DFT results

| Crystal | Symmetry | System | Functional | Result |
|---|---|---|---|---|
| Ca7LaNi4Co4N8 | Pmm2 | double counting: fixed, bands: r2scan, kelvin: 600 | r2SCAN+DMFT at 600 K with a fixed double counting, paramagnetic | paramagnetic DMFT band gap 0.0 eV; largest screened local moment along one axis from paramagnetic DMFT 1.07 μ_B |
| Lu-Ta-V-Fe compound Lu2Ta5V3Fe20 | I-4m2 | u: 6.6, double counting: fixed, bands: pbesol, kelvin: 600 | PBEsol+DMFT at 600 K with U = 6.6 eV and a fixed double counting, paramagnetic | paramagnetic DMFT band gap 0.0 eV; m*/m_band (DMFT) 2.24; Sommerfeld coefficient γ per formula unit from DMFT 291.8 mJ/(mol K²); largest screened local moment along one axis from paramagnetic DMFT 1.09 μ_B; highest DMFT-calculated instantaneous local moment along the quantization axis 2.25 μ_B |
| FeOs4AlB2 | P-6m2 | double counting: fixed, kelvin: 600 | r2SCAN+DMFT at 600 K with a fixed double counting, paramagnetic | paramagnetic DMFT band gap 0.0 eV; highest DMFT-calculated instantaneous local moment along the quantization axis 2.14 μ_B |
| hafnium chromium nickel arsenide (Hf4CrNi3As4) | Pm | double counting: fixed, bands: pbesol, kelvin: 600 | PBEsol+DMFT at 600 K with a fixed double counting, paramagnetic | paramagnetic DMFT band gap 0.0 eV; m*/m_band (DMFT) 2.18; Sommerfeld coefficient γ per formula unit from DMFT 41.8 mJ/(mol K²); long-time μ_loc (DMFT) 1.69 μ_B; instantaneous local moment (DFT+DMFT) 2.59 μ_B |